Simulation summary

Crystal	Space group	Functional	Volume [Å³/atom]
tetragonal Fe4Pd4Rh	No. 139	r²SCAN	13.8